First-principles data

In2P2S2Te3Se3 [P1] by r2SCAN+D4 -> directional harmonic mean hole mass ⟨1/m$_{h}$*⟩⁻¹ 0.683 mₑ